DFT-HSE06 run on Ti adsorbed on free-standing single-layer GaSe (remark: the same atoms are lower as another defect; such sites, shapes and spins missed their lab check) finished: net magnetic moment from spin at q = +2 = 2 μB, d_min(Ti–Se) in charge state +2 = 2.59 Å, height of the Ti atom above the outermost atomic plane (q = +2) = 1.40 Å, Bader (QTAIM) charge of the Ti atom, q = +2 = 1.36 e, net magnetic moment from spin at q = +1 = 3 μB, d_min(Ti–Se) in charge state +1 = 2.65 Å
DFT-HSE06 run on an O vacancy with added N near the interface of amorphous Al2O3 on amorphous In3GaZn2O8, 5.2 Å into the amorphous Al2O3 from interface 1 (remark: one site in one model; not checked against measurements) finished: detachment energy of nitrogen as a free atom, with the charge state staying at +1 = 4.66 eV, detachment energy of nitrogen as a free atom, with the charge state staying at 0 = 6.33 eV
DFT-PBEsol run on perovskite CaGeO3, stress-free, space group Pnma, pseudocubic axes a ≤ b ≤ c (remark: the same calculation in r2SCAN+rVV10 missed its lab check) finished: wavenumber of the soft transverse optical phonon polarised along a = 210 cm^-1, ω_soft (E ∥ b) = 252 cm^-1, soft-mode frequency along the c axis = 252 cm^-1, fractional soft-mode contribution to ε_ion along a = 0.29, Δε_soft/ε_ion along b = 0.11, relative weight of the soft mode in the phonon part of the permittivity (E ∥ c) = 0.11
r2SCAN+rVV10 run on AlN(10-10), initially unterminated, after 1.1 N/nm² were exchanged for 3 F each, surface unit cell of 0.93 nm² (remark: from a provisional projection) finished: F-Al ICOHP (avg.), added F attached to 1 Al = -7.70 eV, mean ICOBI per F–Al bond, added F with 1 Al neighbours = 0.64
RPBE run on grain boundary diffusion of As along the Σ5 (310)[001] symmetric tilt grain boundary in fcc Cu (remark: the same calculation in r2SCAN missed its lab check) finished: activation energy for diffusion along [001] (including any defect formation energy) = 0.75 eV, activation energy for diffusion along [1-30] (including any defect formation energy) = 1.04 eV, activation energy in the easiest direction minus the bulk value = -0.68 eV, lowest grain-boundary diffusion activation energy relative to bulk, including the segregation energy = -1.20 eV
r2SCAN with half a core hole run on amorphous InGaZnO4 quenched at 270 K/ps, O atom (neighbours Ga at 1.93 Å (which has 4 O), Ga at 2.00 Å (6 O), In at 2.23 Å (5 O), In at 2.55 Å (5 O); 2.48 Å from the defect) at an O vacancy (charge 0; the missing O was bonded to 1 In, 1 Ga and 2 Zn; nearest metals Zn at 1.8 Å, Ga at 1.9 Å, In at 2.0 Å, Zn at 2.5 Å and Zn at 3.7 Å) (remark: such values missed their lab check; a learned potential made the glass) finished: O K-edge XAS onset shift vs. the same atom in the defect-free structure = -0.78 eV, O K-edge XAS spectral centroid relative to that of the same atom in the absence of the defect = -0.58 eV
rev-vdW-DF2 run on dissociation of adsorbed C2H4 into adsorbed CH2CH and H on the Al/Sc-terminated Al3Sc(111) surface (remark: not checked against measurements) finished: energy of reaction with all species adsorbed separately = 0.20 eV
PBE0-D3(BJ) run on gaseous Mg(SH)2 finished: permanent dipole moment = 0.77 D, HOMO energy level = -7.31 eV, calculated H-L gap = 5.76 eV, zero-point correction = 45.4 kJ mol⁻¹, standard-state entropy at 298 K = 321 J/(mol K), harmonic ν̃ of the most intense IR band = 569 cm^-1